* methylated a-SiO2 (SiOCH model) with 2.8 Si-CH3 and 1.4 OH per nm², tris(acetylacetonato)ruthenium adsorbed on a full inhibitor layer of bis(dimethylamino)dimethylsilane (bound by SiMe2(NMe2)2 + H* → SiC4H12N* + C2H7N; 0.7 per nm²), cell footprint 1.45 nm², gas pressure set to 10 Pa: transition-state theory on optB88-vdW//r2SCAN+rVV10 (remark: not checked against measurements; crowded by its periodic images; one patch of a glass that a learned potential made; the slab may have a lower form; with estimated vibrations) log10 of the equilibrium site occupancy (fraction of sites) by the intact molecule at 250 °C, neglecting reactions -2.5